PBEsol ΔSCF on HSE06 geometries gives a Zr atom (bonded to 7 O at 2.10 to 2.27 Å; 2.8 Å from the defect's centre; 4.1 Å into the orthorhombic Hf0.5Zr0.5O2 from the interface) at interstitial H (charge +1; 3.9 Å into the orthorhombic Hf0.5Zr0.5O2 from the interface) in a stack of interface model of orthorhombic Hf$_{0.5}$Zr$_{0.5}$O$_2$(100) on a-SiO$_2$ (remark: atoms' shifts narrowly missed their lab check; one small model of the interface; the alloy is an ordered stand-in) a Zr 3d core-level binding-energy shift relative to the mean line inside the defect-free orthorhombic Hf$_{0.5}$Zr$_{0.5}$O$_2$ of 0.28 eV, an initial-state term of the Zr 3d binding-energy shift relative to the average line in the orthorhombic Hf$_{0.5}$Zr$_{0.5}$O$_2$ without the defect of 0.29 eV and a total minus initial-state Zr 3d binding-energy shift, both referenced to the average inside orthorhombic Hf$_{0.5}$Zr$_{0.5}$O$_2$ without the defect of -0.01 eV. PBEsol ΔSCF on r²SCAN geometries predicts that the complex formed by an O vacancy defect and Zr incorporated on the Sc sublattice in cubic Sc$_2$O$_3$ (charge -1, on the Sc site with 6 O at 2.08 to 2.16 Å, atom: Zr with 5 O at 2.08 to 2.29 Å, part of the defect) (remark: such values missed their lab check, which had only other elements) has a Zr 3d binding energy minus that of zirconium substituting for scandium in charge state +1 of -2.15 eV. HSE06 ΔSCF on r²SCAN geometries gives C on O's site next to Ga on Zr's site in monoclinic ZrO2 (space group P21/c) (charge +1, on the O site with 3 Zr at 2.05 to 2.16 Å, atom: Zr with 6 O at 2.05 to 2.28 Å and 1 C at 2.40 Å, 2.1 Å from the defect) (remark: such values missed their lab check, which had only other elements) an E$_B$(Zr 3d) − E$_B$(Zr 3d, perfect crystal) of -0.50 eV. HSE06 ΔSCF predicts that a Zr atom (bonded to 1 H at 1.81 Å and 5 O at 2.06 to 2.31 Å; bonded to the added H; 1.0 Å into the amorphous ZrO2 from the interface) at interstitial H (charge -1; 0.4 Å into the amorphous SiO2 from the interface) in a stack of amorphous SiO$_2$ capped with amorphous ZrO$_2$ (remark: atoms' shifts narrowly missed their lab check; one small model of the interface; includes a wider rearrangement of the stack) has a change in the same atom's Zr 3d binding energy on introducing the defect of -0.59 eV. r²SCAN ΔSCF predicts that Zr on Al's site next to interstitial N in wurtzite AlN (space group P63mc) (charge 0, atom: Zr with 6 N at 2.05 to 2.83 Å, part of the defect) (remark: such values missed their lab check, which had only other elements) has a Zr 3d binding energy minus that of zirconium substituting for aluminum in charge state +1 of -1.18 eV, an initial-state contribution to the Zr 3d core-level shift relative to substitutional Zr on the Al site in charge state +1 of -1.12 eV and a final-state contribution to the Zr 3d core-level shift relative to Zr on the Al site in charge state +1 of -0.06 eV. HSE06 ΔSCF predicts that a Zr atom (bonded to 6 O at 2.03 to 2.22 Å; 3.3 Å from the defect's centre; 3.7 Å into the amorphous ZrO2 from the interface) at an O vacancy (charge -2; 4.2 Å into the amorphous ZrO2 from the interface) in a stack of amorphous ZrO2 on amorphous Al2O3 (remark: atoms' shifts narrowly missed their lab check; one small model of the interface) has a Zr 3d core-level shift with respect to the mean binding energy in the interior of a-ZrO$_2$ without the defect of -2.04 eV.